Task: estimate the r2SCAN result for an In atom (bonded to 6 O; 2.59 Å from the defect) at two interstitial H from a split H2 (charge 0; as one H on metal and a hydroxyl; the metals nearest to either H are In at 1.8 Å, In at 2.6 Å, In at 2.6 Å, In at 2.6 Å and In at 2.7 Å) in amorphous indium gallium zinc oxide with an atomic ratio of In:Ga:Zn = 4:1:1 (remark: not checked against measurements; a learned potential made the glass; with the core hole its sign may differ).
Answer: In 1s binding energy shift in the initial-state approximation, relative to the In mean in the pristine film 0.03 eV and In 1s binding energy shift in the initial-state approximation, relative to the same atom without the defect 0.19 eV

Q: What does r2SCAN give for an In atom (bonded to 6 O; to 5 O without the defect; 2.63 Å from the defect) at interstitial H (charge +1; as a hydroxyl; nearest metals In at 2.6 Å, Zn at 2.7 Å, In at 2.7 Å, Ga at 2.7 Å and In at 3.0 Å) in amorphous indium gallium zinc oxide with an atomic ratio of In:Ga:Zn = 2:1:2 (remark: not checked against measurements; a learned potential made the glass; without the cell's charged background, about 0.2 eV higher per unit of positive charge; with the core hole its sign may differ)?
A: The In 1s binding energy shift in the initial-state approximation, relative to the In mean in the pristine film is -0.07 eV and the In 1s binding energy shift in the initial-state approximation, relative to the same atom without the defect is 0.34 eV.

Q: What does r2SCAN give for an In atom (bonded to 5 O and 1 H; to 6 O without the defect; 2.09 Å from the defect) at an O vacancy with one H 3.3 Å away (charge -1; as H on metal; the missing O was bonded to 1 In and 2 Ga; the metals nearest to the vacant site are In at 1.5 Å, Ga at 1.7 Å, Ga at 2.7 Å, Ga at 3.5 Å and In at 3.7 Å) in amorphous In-Ga mixed oxide with a molar In-to-Ga ratio of 1:1 (remark: not checked against measurements; a learned potential made the glass; metals trap two of the electrons, and in HSE06 such forms are almost never as stable as charge +1; without the cell's charged background, about 0.2 eV higher per unit of positive charge; with the core hole its sign may differ)?
A: The In 1s binding energy shift in the initial-state approximation, relative to the In mean in the pristine film is 0.24 eV and the In 1s binding energy shift in the initial-state approximation, relative to the same atom without the defect is -0.08 eV.

Task: estimate the r2SCAN result for an In atom (bonded to 5 O; 2.69 Å from the defect) at interstitial H (charge +1; as a hydroxyl; nearest metals In at 2.5 Å, In at 2.6 Å, In at 2.7 Å, In at 2.8 Å and Zn at 2.9 Å) in amorphous In-Zn mixed oxide with a molar In-to-Zn ratio of 5:1 (remark: not checked against measurements; a learned potential made the glass; without the cell's charged background, about 0.2 eV higher per unit of positive charge; with the core hole its sign may differ).
Answer: In 1s binding energy shift in the initial-state approximation, relative to the In mean in the pristine film 0.41 eV and In 1s binding energy shift in the initial-state approximation, relative to the same atom without the defect -0.08 eV

Q: What does r2SCAN give for an In atom (bonded to 6 O; 2.70 Å from the defect) at interstitial H (charge +1; as a hydroxyl; nearest metals Zn at 2.4 Å, Zn at 2.4 Å, In at 2.7 Å, In at 2.9 Å and Ga at 3.0 Å) in amorphous In-Ga-Zn oxide (In:Ga:Zn = 3:1:1) (remark: not checked against measurements; a learned potential made the glass; without the cell's charged background, about 0.2 eV higher per unit of positive charge; with the core hole its sign may differ)?
A: The In 1s binding energy shift in the initial-state approximation, relative to the In mean in the pristine film is 0.15 eV and the In 1s binding energy shift in the initial-state approximation, relative to the same atom without the defect is -0.01 eV.

Task: estimate the r2SCAN result for an In atom (bonded to 6 O; 3.68 Å from the defect) at an O vacancy holding two H (charge 0; as two H on metals; the missing O was bonded to 3 In and 1 Ga; nearest metals In at 2.1 Å, Ga at 2.2 Å, In at 2.4 Å, In at 2.4 Å and Ga at 3.7 Å) in amorphous indium gallium zinc oxide with an atomic ratio of In:Ga:Zn = 3:2:1 (remark: not checked against measurements; a learned potential made the glass; with the core hole its sign may differ).
Answer: In 1s binding energy shift in the initial-state approximation, relative to the In mean in the pristine film -0.21 eV and In 1s binding energy shift in the initial-state approximation, relative to the same atom without the defect -0.02 eV

Q: What does r2SCAN give for an In atom (bonded to 6 O; 3.76 Å from the defect) (the lower in shift of 2 such) at an O vacancy with one H 4.6 Å away (charge +1; as H on metal; the missing O was bonded to 1 In and 3 Zn; the metals nearest to the vacant site are Zn at 1.9 Å, Zn at 2.3 Å, In at 2.6 Å, Zn at 2.9 Å and Ga at 3.2 Å) in non-crystalline InGaZnO₄ formed by cooling at 270 kelvin per picosecond (remark: not checked against measurements; a learned potential made the glass; includes a lasting rearrangement of the glass; without the cell's charged background, about 0.2 eV higher per unit of positive charge; with the core hole its sign may differ)?
A: The In 1s binding energy shift in the initial-state approximation, relative to the In mean in the pristine film is -0.92 eV and the In 1s binding energy shift in the initial-state approximation, relative to the same atom without the defect is -0.25 eV.

Task: estimate the r2SCAN result for an In atom (bonded to 5 O; 2.51 Å from the defect) at interstitial H (charge -1; as a hydroxyl; nearest metals Zn at 2.4 Å, Zn at 2.4 Å, Zn at 2.4 Å, Zn at 2.4 Å and In at 2.5 Å) in amorphous In-Zn mixed oxide with a molar In-to-Zn ratio of 1:2 (remark: not checked against measurements; a learned potential made the glass; it may ionize in a larger cell; metals trap two of the electrons, and in HSE06 such forms are almost never as stable as charge +1; without the cell's charged background, about 0.2 eV higher per unit of positive charge; with the core hole its sign may differ).
Answer: In 1s binding energy shift in the initial-state approximation, relative to the In mean in the pristine film 0.12 eV and In 1s binding energy shift in the initial-state approximation, relative to the same atom without the defect 0.10 eV

Q: What does r2SCAN give for an In atom (bonded to 4 O; 3.17 Å from the defect) at an O vacancy holding two H (charge 0; as two H on metals; the missing O was bonded to 4 In; nearest metals In at 1.9 Å, In at 2.1 Å, In at 2.4 Å, In at 2.6 Å and In at 3.4 Å) in amorphous In-Zn mixed oxide with a molar In-to-Zn ratio of 2:1 (remark: not checked against measurements; a learned potential made the glass; with the core hole its sign may differ)?
A: The In 1s binding energy shift in the initial-state approximation, relative to the In mean in the pristine film is 0.55 eV and the In 1s binding energy shift in the initial-state approximation, relative to the same atom without the defect is -0.10 eV.

Task: estimate the r2SCAN result for an In atom (bonded to 4 O; to 5 O without the defect; 2.73 Å from the defect) at an O vacancy holding two H (charge +2; as one H on metal and a hydroxyl; the missing O was bonded to 2 In and 1 Ga; nearest metals Ga at 1.9 Å, In at 2.7 Å, Ga at 3.0 Å, Ga at 3.2 Å and In at 3.4 Å) in amorphous In-Ga mixed oxide with a molar In-to-Ga ratio of 1:2 (remark: not checked against measurements; a learned potential made the glass; without the cell's charged background, about 0.2 eV higher per unit of positive charge; with the core hole its sign may differ).
Answer: In 1s binding energy shift in the initial-state approximation, relative to the In mean in the pristine film 0.23 eV and In 1s binding energy shift in the initial-state approximation, relative to the same atom without the defect 0.39 eV

Q: What does r2SCAN give for an In atom (bonded to 5 O; to 6 O without the defect; 2.75 Å from the defect) at interstitial H (charge -1; as a hydroxyl; nearest metals Ga at 2.4 Å, In at 2.5 Å, In at 2.7 Å, In at 2.7 Å and In at 2.8 Å) in amorphous In-Ga mixed oxide with a molar In-to-Ga ratio of 2:1 (remark: not checked against measurements; a learned potential made the glass; metals trap two of the electrons, and in HSE06 such forms are almost never as stable as charge +1; without the cell's charged background, about 0.2 eV higher per unit of positive charge; with the core hole its sign may differ)?
A: The In 1s binding energy shift in the initial-state approximation, relative to the In mean in the pristine film is 0.23 eV and the In 1s binding energy shift in the initial-state approximation, relative to the same atom without the defect is 0.23 eV.

Q: What does r2SCAN give for an In atom (bonded to 6 O; 3.30 Å from the defect) at interstitial H (charge -1; as a hydroxyl; nearest metals Ga at 2.3 Å, In at 2.7 Å, In at 2.8 Å, In at 2.9 Å and In at 3.1 Å) in amorphous In-Ga mixed oxide with a molar In-to-Ga ratio of 3:1 (remark: not checked against measurements; a learned potential made the glass; metals trap two of the electrons, and in HSE06 such forms are almost never as stable as charge +1; includes a lasting rearrangement of the glass; without the cell's charged background, about 0.2 eV higher per unit of positive charge; with the core hole its sign may differ)?
A: The In 1s binding energy shift in the initial-state approximation, relative to the In mean in the pristine film is -0.04 eV and the In 1s binding energy shift in the initial-state approximation, relative to the same atom without the defect is -0.06 eV.